Computed values

When PtSnS2Se (C2/m) is calculated with HSE06, the calculated minimum direct band gap is 1.724 eV and the harmonic mean of the directional hole effective masses is 0.830 m_0.
We ran mBJ on calcium orthogermanate (Pbam) and found that its calculated minimum direct band gap is 5.139 eV.
When GaAl2P2Sb (Imm2) (on the lattice of GaAl2P2As) is calculated with PBEsol+D3, the calculated minimum direct band gap is 0.692 eV.
We ran r2SCAN+rVV10 on CdZn2O3 (Cmc21) and found that its calculated minimum direct band gap is 0.603 eV.